First-principles data

Calculations on Bi₃ScSe₄Te₂ (space group Cm) with r²SCAN+D3(BJ) yield an average distance from the Bi site to its first coordination shell of 2.963 angstrom.
Calculations on Ta (space group Im3̄m) (+2.25% shear, axes [110] and [001]) with LAK yield an electronic density of states near the Fermi level (within about 0.2 eV) of 1.278 states/eV per atom, a mean magnitude of the group velocity on the Fermi surface of 5.771 10⁵ m/s, a direction-averaged Drude plasma frequency of 8.066 eV, a ρ × λ (directional average) of 4.825 10⁻¹⁶ Ω m², a strain energy per atom of 2.640 meV/atom and a shear stress τ of 1.959 GPa. In the lab, unstrained Ta (Im-3m) shows a plasma energy of 6.2 eV.
With DFT-PBEsol, we obtain for Zr₂ScN₂ (space group Immm) a heat of formation of -1.60 eV per atom.
With DFT-r2SCAN, we obtain for MnCo2Sn3 (space group Cmmm) (+2% biaxial strain in the (100) plane) a net magnetization of 0.99 Bohr magnetons per atom.
Calculations on Sn₂TiBa₃O₉ (space group P3̄m1) with rigid-ion Morse (force field) yield a Hill shear modulus of 89.53 GPa, a Young's modulus (Voigt–Reuss–Hill average) of 225.7 GPa, an elastic stiffness coefficient c11 of 286.8 GPa, an elastic stiffness coefficient c12 of 98.46 GPa, an elastic stiffness coefficient c13 of 85.19 GPa and an elastic stiffness coefficient c33 of 300.5 GPa.
With DFT-PBEsol, we obtain for MgCuCaSi₂ (space group I4̄m2) a heat of formation of -0.36 eV per atom.
With DFT-r2SCAN, we obtain for TaW (space group Fd3̄m) an average distance an electron travels between collisions at room temperature of 10.29 nm.
Calculations on InTlCl₃ (space group R3) with DFT-PBEsol yield a lattice constant a of 7.551 angstrom, a lattice constant c of 18.91 angstrom, a ρ of 4.540 g/cm^3, an average nearest-neighbor distance of 2.708 angstrom, a d_min(Cl–first shell) of 2.518 angstrom and a longest Cl–X distance (X = first-shell neighbor) of 2.557 angstrom.